Computed values

formula	symmetry	functional	remark	mixing enthalpy with respect to Pmm2 Au₄In₃Sb and Pmm2 Au₄Sn₃Sb [meV atom⁻¹]
Sn₂InAu₄Sb	Pmm2	DFT-r2SCAN	doubtful: the cell and its end members may not have kept one structure	3.344